Computed values

*CH3CH2OH → *CH3CH2O + *H on PF3*-precovered Ru(0001), 2.9 PF3* nm⁻², in-plane cell area 1.02 nm²
functional: r²SCAN+rVV10//rev-vdW-DF2
remark: the same calculation in rev-vdW-DF2 missed its lab check on clean surfaces' barriers; any barrier to entering the layer is left out
energy of the transition state relative to the gas-phase reactant: -0.28 eV